DFT results

We ran r2SCAN on NbZrHf₂O in P4/mmm, No. 123 and found that its DOS at the Fermi level is 0.52 per eV per atom.
When GaPdZr₄ in P4/mcc, No. 124 is calculated with r2SCAN, the DOS at the Fermi level is 0.73 per eV per atom.
When Ga₂Sc₂Y in P4/mbm, No. 127 is calculated with r2SCAN, the DOS at the Fermi level is 0.43 per eV per atom.
We ran r²SCAN+rVV10 on PtSbS4 in C2/m and found that its DOS at the Fermi level is 0.65 per eV per atom.
When V5FeRu6 in Cmmm is calculated with r2SCAN, the DOS at the Fermi level is 0.89 per eV per atom.
We ran r2SCAN on CsCl-type LaCd in Pm-3m and found that its DOS at the Fermi level is 0.99 per eV per atom.
When Al₂NiTm in Cmcm, No. 63 is calculated with r2SCAN, the DOS at the Fermi level is 0.39 per eV per atom.
When Ga₂Hg₂Br₇ in Cm, No. 8 is calculated with r²SCAN+rVV10, the DOS at the Fermi level is 0.31 per eV per atom.